Within LDA against the same mixture, hexagonal ThOs$_3$B$_2$ in P6/mmm (compare: mixture) is found to have a LDA energy relative to the mixture of competing phases of 33 meV atom⁻¹. Within r²SCAN, CsCuF4 in I4/mcm is found to have a density ρ of 3.84 g/cm3, a decomposition energy (negative if stable) of 46 meV atom⁻¹ and a cohesive energy (E$_{coh}$) of 3.49 eV/atom. Within r²SCAN, tetragonal YNi$_2$Sn$_2$ in P4/nmm is found to have a ΔE$_f$ of -0.50 eV/atom. Within r²SCAN, hexagonal Re$_3$Ni$_3$IrPt in P$\bar{6}$m2 is found to have a bulk modulus B$_0$ of 316 GPa.